ZnBe2S3 (Cc) by optB86b-vdW → onset of strong absorption (10 per μm) 4.430 eV, reflectance at 589 nm 19.07 %, refractive index at 589 nm 2.551, extinction coefficient at 589 nm 0.000, refractive index at 193 nm 3.248, extinction coefficient at 193 nm 2.285
TeO2 (P42/mbc, #135) by Hartree-Fock → onset of strong absorption (10 per μm) 12.29 eV, reflectance at 589 nm 6.126 %, refractive index at 589 nm 1.658, extinction coefficient at 589 nm 0.000, refractive index at 193 nm 1.744, extinction coefficient at 193 nm 0.000 [observed: TeO2 (P41212): refractive index 2.26 (at 633 nm)]
MgBe2S3 (Cc) by HSE06 → onset of strong absorption (10 per μm) 5.880 eV, reflectance at 589 nm 13.87 %, refractive index at 589 nm 2.187, extinction coefficient at 589 nm 0.000, refractive index at 193 nm 3.291, extinction coefficient at 193 nm 0.364
SiC (P3m1, #156), uniaxial strain ∥ [1-100]: +2%, transverse dimensions constant by B1WC → onset of strong absorption (10 per μm) 5.621 eV, reflectance at 589 nm 19.20 %, refractive index at 589 nm 2.560, extinction coefficient at 589 nm 0.000, refractive index at 193 nm 3.849, extinction coefficient at 193 nm 0.653 [observed: unstrained SiC (P63mc): refractive index 2.68 (single crystal, single value for birefringent crystal)]
SrCuSeF (P4/nmm, #129), +1.5% biaxial strain parallel to (001) by RS-DDH → onset of strong absorption (10 per μm) 3.541 eV, reflectance at 589 nm 17.02 %, refractive index at 589 nm 2.405, extinction coefficient at 589 nm 0.000, refractive index at 193 nm 2.149, extinction coefficient at 193 nm 1.188
ordered Hf0.5Zr0.5SiC2 (P3m1, #156), +3% biaxial strain parallel to (0001) by r2SCAN → onset of strong absorption (10 per μm) 1.432 eV, reflectance at 589 nm 27.90 %, refractive index at 589 nm 2.912, extinction coefficient at 589 nm 0.923, refractive index at 193 nm 2.318, extinction coefficient at 193 nm 2.398
YbI2 (Pnnm, #58), sheared by +5.4% between the [001] and [100] axes by r²SCANh → onset of strong absorption (10 per μm) 5.606 eV, reflectance at 589 nm 10.62 %, refractive index at 589 nm 1.967, extinction coefficient at 589 nm 0.000, refractive index at 193 nm 2.686, extinction coefficient at 193 nm 1.061
BeMnS2 (I-42d, #122) by DSH → onset of strong absorption (10 per μm) 5.202 eV, reflectance at 589 nm 14.26 %, refractive index at 589 nm 2.213, extinction coefficient at 589 nm 0.000, refractive index at 193 nm 2.210, extinction coefficient at 193 nm 0.772